{"formula": "Cu2SnBr6", "sg": "R-3", "case": "sheet, 2 layers", "xc": "r2SCAN+D3(BJ)", "electron affinity [eV]": 5.43}
{"formula": "Hf2MoPtSi2", "sg": "Pmc21, No. 26", "xc": "MACE-MPA-0 (machine-learned potential)", "compression modulus [GPa]": 186}
{"formula": "rhombohedral CdSnO3", "case": "Cd-site Gd, site fraction 1/8", "xc": "DFT (PBEsol)", "remark": "doubtful", "net magnetic moment of the simulation cell (spin only) [μ_B]": 6.97, "largest on-site spin moment [μ_B]": 6.763}
{"formula": "ordered Sr0.2Ca0.8S", "sg": "C2/m, No. 12", "case": "(100) facet, film 5.8 angstroms in thickness", "xc": "DFT (LDA)", "electron affinity [eV]": 3.52}
{"formula": "IrCuZnGa", "sg": "I-4m2", "case": "(100) surface, 5.7 Å film", "xc": "vdW-DF-C09", "remark": "doubtful", "near-Fermi-level density of states (DOS, window half-width ≈ 0.2 eV) [states/eV per atom]": 0.425}
{"formula": "HfZrAsP", "sg": "P-3m1, No. 164", "case": "neutral P antisite on the As site, 32-atom cell, μi = μi(pure element)", "xc": "DFT (PBEsol)", "formation energy E_f [eV]": -0.31}
{"formula": "Sr2Ag3ZnAl4", "sg": "P-4m2, No. 115", "case": "Al-site Pb (site 1 of 3), Pb doping level: 12.5%", "xc": "DFT (PBEsol)", "a [Å]": 4.437, "length of lattice vector c [Å]": 11.05, "average distance from the dopant site to its 4 nearest neighbors [Å]": 2.838, "ΔV_atom/V_atom [%]": 2.905}
{"formula": "Ga2NbPO8", "sg": "P-4", "xc": "hybrid DFT (HSE06)", "electron effective mass m* [m_0]": 0.90}